crystal & system & functional & remark & result \\
\hline
amorphous indium-gallium oxide (1:2 In:Ga) & In atom (bonded to 5 O; 3.24 Å from the defect) at an O vacancy (charge +2; the missing O was bonded to 1 In and 2 Ga; nearest metals Ga at 1.7 Å, Ga at 1.9 Å, In at 2.2 Å, In at 3.2 Å and Ga at 3.5 Å) & HSE06 on r2SCAN geometries & such values missed their lab check, which had only other elements; a learned potential made the glass & quadrupole coupling C_Q of ¹¹⁵In 300 MHz \\
bcc Mo bicrystal containing interstitial F at an asymmetric Σ75 boundary, (3 4̄ 0)∥(2 1̄1 10), misoriented by 52.2° & site at rank 67 of 129 in descending stability according to a machine-learned interatomic potential, solute atoms per area 0.67 nm⁻² & RPBE & not checked against measurements & segregation energy from its most stable site in bulk Mo (negative if bound) -0.81 eV \\
single adsorbed Rh atom on Rh(111) with I coadsorbed at 0.25 ML & - & RPBE & not checked against measurements; the added element's arrangement is assumed & hopping diffusion barrier in the easiest direction 0.365 eV \\
HfO₂ in the tetragonal P42/nmc structure with Sr replacing 6.25% of the cations, charge-balanced by vacancies on 3.12% of the O sites & εxx = εyy = -2% referred to the polar phase's (111) plane, this phase's own lowest-energy orientation, one SQS realization, Hf₃₀Sr₂O₆₂ & PBEsol & not checked against measurements; the tetragonal cell is distorted, and is tetragonal only on average & shortest edge of the pseudocubic cell 5.077 Å; middle edge of the pseudocubic cell 5.083 Å; longest edge of the pseudocubic cell 5.164 Å \\
gaseous ReO(OH) & name: hydroxooxorhenium & ωB97M-V//ωB97X-D3(BJ) & - & change in the cation's energy on relaxing from the neutral's geometry -0.07 eV; change in the anion's energy on relaxing from the neutral's geometry -0.20 eV \\
CuI (110) & reaction Cu* + I* + HNMe2(g) → Cu(NMe2)* + HI(g) at a top Cu atom (originally bonded to 3 I), A = 1.52 nm² per surface cell & r2SCAN+rVV10 & not checked against measurements; includes a rearrangement of the surface & reaction energy of the ligand's uptake 1.44 eV \\
the gas-phase dissociation P(OMe)3⁺ → P(OMe)2⁺ + OCH3 & - & ωB97M-V//ωB97X-D3(BJ) & not checked against measurements & dissociation energy at 0 K 2.14 eV \\
polar orthorhombic (Pca21) HfO2 with Gd on 12.5% of the cation sites, Ti on 6.25% of the cation sites and compensating vacancies on 3.12% of the O sites & stress-free, one quasi-random Hf26Gd4Ti2O62 cell, single domain, axis 1 the long one and 3 along the polarization as counted from fluorite & r2SCAN & not checked against measurements; the polar phase is strongly distorted & elastic constant C11 354 GPa; elastic constant C22 389 GPa; elastic constant C33 392 GPa; elastic constant C23 129 GPa; elastic constant C13 109 GPa; elastic constant C12 141 GPa \\
InGaZnO₄ in the amorphous phase & H atom (of a hydroxyl; nearest O at 0.986 and 1.79 Å; its O has Zn at 1.94 Å (which has 4 O), In at 2.14 Å (6 O), Zn at 2.14 Å (5 O)) at interstitial H (charge +1; as a hydroxyl; nearest metals In at 2.4 Å, Zn at 2.5 Å, Zn at 2.6 Å, In at 2.6 Å and Ga at 2.7 Å) & r2SCAN & such values missed their lab check, which had only other elements; a learned potential made the glass & quadrupole coupling C_Q of ²H 0.227 MHz; field-gradient asymmetry η 0.09 \\
the gas-phase oxygen transfer Ru(PhEt) + N2O → RuO(PhEt) + N2 & PhEt: ethylbenzene & PW6B95-D3(BJ)//ωB97X-D3(BJ) (ωB97X-V for some structures) & the same calculation in ωB97M-V missed its lab check on transition metals' reaction enthalpies & reaction enthalpy at 298 K -321.8 kJ/mol \\
perovskite-type BaTiO₃ & biaxially strained (110) film, ε = +2%, Cm structure, pseudocubic axes apc ≤ bpc & PBEsol & not checked against measurements & mean polar displacement of Ti along a 0.119 Å; mean polar displacement of Ti along b 0.120 Å; mean polar displacement of Ti along c 0.153 Å \\
In₂O₃ in the amorphous phase & In atom (bonded to 5 O at 2.07 to 2.24 Å), defect-free, melt-quenched sample 3 & LAK on r2SCAN geometries & such values missed their lab check, which had only other elements; a learned potential made the glass & quadrupole coupling C_Q of ¹¹⁵In 310 MHz \\
reaction Al(Me-amd)I* → AlI* + Me-amd* on Al-terminated θ-CuAl2(001) & Me-amd: N,N'-dimethylacetamidinate & RPBE//rev-vdW-DF2 & this method puts whole depositions too far uphill & reaction energy (each species adsorbed separately) -0.12 eV \\
one Fe atom on defect-free freestanding single-layer 1H-WSe₂ & - & r2SCAN+rVV10 & this method missed its lab check; the saddle is unconfirmed & energy relative to the free atom (at the transition state for passing through) -0.48 eV; energy relative to bulk Fe (at the transition state for passing through) 4.40 eV \\
V_O defect in amorphous In-Ga-Zn oxide, In/Ga/Zn = 1/3/6 & S7 (154-atom structural model) & HSE06 + transition-state theory with r2SCAN prefactors & a learned potential made the glass; not checked against measurements & activation energy of the defect's diffusivity (charge +2, 100 to 400 °C) 1.86 eV; log10 of the diffusivity's Arrhenius prefactor in cm²/s (charge +2, 100 to 400 °C) -2.3 \\
wurtzite GaN with Be on 8.33% of the cation sites and Sn on 8.33% of the cation sites & stress-free, one quasi-random Ga40Be4Sn4N48 cell & r2SCAN+rVV10 & - & mean Born effective charge of Ga (perpendicular to c) 2.64 e; mean Born effective charge of Ga (along c) 2.79 e; mean Born effective charge of Be (perpendicular to c) 1.87 e; mean Born effective charge of Be (along c) 1.96 e; mean Born effective charge of Sn (perpendicular to c) 3.29 e; mean Born effective charge of Sn (along c) 3.35 e \\